DFT results

double perovskite TmBa₂SbO₆ / r2SCAN / shortest Sb–O bond length 1.99 angstrom / shortest Tm–O bond length 2.19 angstrom / shortest Ba–O bond length 2.96 angstrom
Ga₃AgY₂ [No. 69] / r2SCAN / shortest Ga–Ga bond length 2.50 angstrom / shortest Ag–Ga bond length 2.57 angstrom / shortest Y–Ag bond length 3.14 angstrom / shortest Y–Ga bond length 3.14 angstrom
Tl₂GeTeO₆ [No. 146] / r²SCAN+rVV10 / shortest Ge–O bond length 1.90 angstrom / shortest Te–O bond length 1.93 angstrom / shortest Tl–O bond length 2.51 angstrom
CuRhLaSi₂ [No. 119] / r2SCAN / shortest Cu–Si bond length 2.43 angstrom / shortest Rh–Si bond length 2.43 angstrom / shortest La–Si bond length 3.21 angstrom
Mg4AgIn3 [P4/mmm] / r2SCAN / shortest Mg–Ag bond length 2.85 angstrom / shortest Mg–In bond length 3.15 angstrom
Sr3InBi3 [Pnma] / r²SCAN+rVV10 / shortest In–Bi bond length 2.97 angstrom / shortest Sr–Bi bond length 3.35 angstrom
MgLaKS₃ [No. 62] / r²SCAN+rVV10 / shortest Mg–S bond length 2.40 angstrom / shortest La–S bond length 2.90 angstrom / shortest K–S bond length 3.19 angstrom
RuCoCaB₂ [No. 119] / r2SCAN / shortest Co–B bond length 2.02 angstrom / shortest Ru–B bond length 2.02 angstrom / shortest Ca–Co bond length 3.10 angstrom
SnGa₆Sr₁₂ [No. 204] / r2SCAN / shortest Ga–Ga bond length 2.51 angstrom / shortest Sr–Ga bond length 3.20 angstrom / shortest Sr–Sn bond length 3.91 angstrom
AgMg₃Y₂ [No. 25] / r2SCAN / shortest Mg–Ag bond length 2.86 angstrom / shortest Mg–Mg bond length 2.91 angstrom / shortest Y–Ag bond length 3.23 angstrom / shortest Y–Mg bond length 3.24 angstrom
Fr₈Sb₂Te [No. 71] / r²SCAN+rVV10 / shortest Fr–Te bond length 3.86 angstrom / shortest Fr–Sb bond length 3.92 angstrom / shortest Fr–Fr bond length 3.99 angstrom
PaNa₃I₆Br₂ [No. 12] / r²SCAN+rVV10 / shortest Na–Br bond length 2.74 angstrom / shortest Pa–I bond length 2.95 angstrom